Computed values

trigonal MoSe₂Te₂W (P3m1), at a pressure of 1 GPa
functional: PBE+D3(BJ)
lattice constant a: 3.373 Å
lattice constant c: 13.06 Å
density: 8.938 g/cm³
mean distance to the nearest neighbour: 2.596 Å
shortest distance from Mo to its first shell of neighbours: 2.534 Å
longest distance from Mo to its first shell of neighbours: 2.707 Å

4H diamond (C) (P6₃/mmc)
functional: PBE
electron effective mass: 0.52 m_e
lab value: C (diamond, Fd-3m): electron mass 0.386 m_e (single crystal, conductivity, time-resolved cyclotron resonance)

SnZnS2 (Cm)
functional: LDA+SOC
theoretical band gap: 0.9 eV

orthorhombic Al₃NiRu₂ (Pmmm)
functional: LDA
density of states within about 0.4 eV of the Fermi level: 0.371 states/eV per atom

TaNbC2 (P-6m2)
functional: PBEsol
density of states at the Fermi level: 0.804 states/eV per atom
mean Fermi velocity: 3.708 10⁵ m/s

BN, free-standing 2D crystal
functional: HSE06@PBE
theoretical smallest direct gap: 6.132 eV

trigonal Cd₂Hg₃MgS₆ (P3m1)
functional: r2SCAN
density: 5.705 g/cm³
mean distance to the nearest neighbour: 2.530 Å
lattice constant a: 4.157 Å
lattice constant c: 20.29 Å
mean distance from the S site to its 4 nearest neighbours: 2.543 Å

trigonal Mo₃S₇SeW (P3m1)
functional: HSE06@PBE
theoretical smallest direct gap: 1.738 eV